formula	symmetry	functional	result	experimental value
Li6ZnV3O3H6F23	R3, No. 146	derived from DFT (r²SCAN)	starting DFT (r2SCAN) gap for G0W0 3.83 eV	-
Mn2Sn	P4/nmm, No. 129	r²SCAN+rVV10	theoretical electronic band gap 0.0 eV	-
Mg2O(CN2)	C2/m	r²SCAN+rVV10	V/N 10 A^3/atom	-
LiSi2N3	Pbcn, No. 60	hybrid DFT (HSE06)	ΔH_f -1.2 eV atom⁻¹	-
Li2Cd4BeSe6	I-4, No. 82	HSEsol	theoretical electronic band gap 1.4 eV	-
Sc2RhIr11Sn2B2	Pmm2, No. 25	DFT (r2SCAN)	ΔH_f -0.5 eV atom⁻¹	-
OsSb2O7	P21/c, No. 14	r²SCAN+rVV10	magnetic moment 0.0 μ_B/atom	-
In2WN4	Pmma, No. 51	DFT (r2SCAN)	V/N 13 A^3/atom	-
D024 ZrPt3	-	DFT (r2SCAN)	K_0 241 GPa	-
Co3TiS5	P21/c, No. 14	r²SCAN+rVV10	V/N 15 A^3/atom	-
chalcopyrite silver gallium selenide	-	DFT (r2SCAN)	shear modulus 17 GPa; elastic modulus 47 GPa	-
NbAuSn2	P21/m, No. 11	DFT (r2SCAN)	ΔH_f 0.0 eV atom⁻¹	-
CaCu3Ni2W2O12	Pn-3, No. 201	r²SCAN+U	V/N 10 A^3/atom	-
silica (SiO2)	I-42d, No. 122	DFT (r2SCAN)	ΔH_f -3.0 eV atom⁻¹	SiO2 (alpha quartz, P3121): formation enthalpy = -910.94 kJ/mol, or -3.1471 eV/atom
Sr2ZrSe4	Pbcn, No. 60	DFT (r2SCAN)	theoretical smallest direct gap 1.29 eV	-
In2Ge3N4	P21/m, No. 11	DFT (r2SCAN)	V/N 15 A^3/atom	-